Simulation summary

r²SCAN gives the (101) surface of Sc4Pt5In (P4/mmm) (ending in half a plane of PtIn over ScPt) a Δz of surface Pt (positive away from the slab center) of -0.21 angstrom and a Δz of surface In (positive away from the slab center) of 0.06 angstrom.
r2SCAN+U+rVV10 gives a (001)-oriented surface of Br4Cs2Mn (Pnma) (outermost layer Cs, subsurface 2 Br) a Δz of surface Cs (positive away from the slab center) of 0.01 angstrom.
r²SCAN gives a (301)-oriented surface of Bi12NiO20 (I23) (outermost layer Bi, subsurface Bi and 3 O) a Δz of surface Bi (positive away from the slab center) of -0.22 angstrom.
r²SCAN gives the (010) surface of Ba4Ti3O10 (Fmm2) (ending in BaO over TiO2) a Δz of surface Ba (positive away from the slab center) of -0.01 angstrom and a Δz of surface O (positive away from the slab center) of -0.02 angstrom.
r²SCAN gives a (001)-oriented surface of CoErSi (Pnma) (outermost layer Er, subsurface Si) a Δz of surface Er (positive away from the slab center) of 0.01 angstrom.
r2SCAN+U gives a (100)-oriented surface of Ba2CoO4 (Pnma) (outermost layer O (out of BaO), subsurface Ba (out of BaO) and Ba) a Δz of surface O (positive away from the slab center) of -0.39 angstrom.
r2SCAN+rVV10 gives a (001)-oriented surface of ordered Y3SiTe0.5Se1.5 (C2/m) (outermost layer half a layer of Te, subsurface Y) a Δz of surface Te (positive away from the slab center) of 0.22 angstrom.
r²SCAN gives a (100)-oriented surface of defect chalcopyrite Ga2HgS4 (outermost layer half a layer of S, subsurface half a layer of S and HgGa2) a Δz of surface S (positive away from the slab center) of 0.10 angstrom.
r2SCAN+rVV10 predicts that a (100)-oriented surface of Ba2O (P4/nmm) (outermost layer half a layer of Ba2O, subsurface Ba2O) has a Δz of surface O (positive away from the slab center) of -0.26 angstrom.
r²SCAN gives a (100)-oriented surface of Ba5F2N4Zr (Amm2) (outermost layer half a layer of BaF2, subsurface Ba2N) a Δz of surface F (positive away from the slab center) of -0.22 angstrom and a Δz of surface Ba (positive away from the slab center) of 0.00 angstrom.
r²SCAN gives a (110)-oriented surface of Tl (Im-3m) (outermost layer Tl, subsurface Tl) a Δz of surface Tl (positive away from the slab center) of 0.03 angstrom.
r²SCAN predicts that a (100)-oriented surface of AsBeLi (P4/nmm) (outermost layer AsBeLi, subsurface AsBeLi) has a Δz of surface Li (positive away from the slab center) of -0.14 angstrom, a Δz of surface Be (positive away from the slab center) of -0.28 angstrom and a Δz of surface As (positive away from the slab center) of 0.06 angstrom.
r²SCAN gives a (001)-oriented surface of PdSbZr (Pnma) (outermost layer Pd, subsurface Sb) a Δz of surface Pd (positive away from the slab center) of -0.18 angstrom.
r²SCAN gives a (011)-oriented surface of CuLuSe3Sr (Cmcm) (outermost layer Cu, subsurface Se) a Δz of surface Cu (positive away from the slab center) of -0.37 angstrom.
r2SCAN+rVV10 gives a (010)-oriented surface of Ba2Sb2Zn (Ibam) (outermost layer Ba, subsurface Sb) a Δz of surface Ba (positive away from the slab center) of -0.05 angstrom.
r²SCAN predicts that a (0001)-oriented surface of MoN2 (P63/mmc) (outermost layer N, subsurface Mo) has a Δz of surface N (positive away from the slab center) of -0.14 angstrom.
r2SCAN+U gives a (010)-oriented surface of CrNiO4 (Cmcm) (outermost layer 2 O, subsurface Cr) a Δz of surface O (positive away from the slab center) of -0.02 angstrom.
r²SCAN predicts that a (100)-oriented surface of Co2GeNSr (Cmcm) (outermost layer Co2GeNSr, subsurface Co2GeNSr) has a Δz of surface Sr (positive away from the slab center) of 0.07 angstrom, a Δz of surface Co (positive away from the slab center) of -0.20 angstrom, a Δz of surface Ge (positive away from the slab center) of -0.01 angstrom and a Δz of surface N (positive away from the slab center) of -0.07 angstrom.
r2SCAN+rVV10 gives a (010)-oriented surface of Ba2CaIn2P4 (C2/m) (outermost layer Ba2CaIn2P4, subsurface Ba2CaIn2P4) a Δz of surface Ca (positive away from the slab center) of -0.26 angstrom, a Δz of surface Ba (positive away from the slab center) of -0.07 angstrom and a Δz of surface In (positive away from the slab center) of 0.64 angstrom.
r2SCAN+U predicts that the (010) surface of Cs3MnO3 (P-1) (ending in Cs over Cs and 2 O) (remark: The ionisation energy lies outside the usual range, so it may be wrong) has a Δz of surface Cs (positive away from the slab center) of -0.16 angstrom.
r²SCAN gives the (010) surface of Sr2InAlS5 (Cmc21) (ending in half a plane of S over S) a Δz of surface S (positive away from the slab center) of -0.06 angstrom.
r²SCAN gives a (210)-oriented surface of cubic perovskite AlLaO3 (outermost layer half a layer of LaO, subsurface AlO2) a Δz of surface La (positive away from the slab center) of -0.14 angstrom and a Δz of surface O (positive away from the slab center) of -0.26 angstrom.
r2SCAN+rVV10 gives a (331)-oriented surface of antifluorite Cl6K2Pt (outermost layer 2 Cl (out of KCl3), subsurface KCl (out of KCl3) and Pt) a Δz of surface Cl (positive away from the slab center) of -0.06 angstrom.
r2SCAN+rVV10 predicts that a (110)-oriented surface of Ba2S4Sn (Ama2) (outermost layer S, subsurface S and S) has a Δz of surface S (positive away from the slab center) of -0.21 angstrom.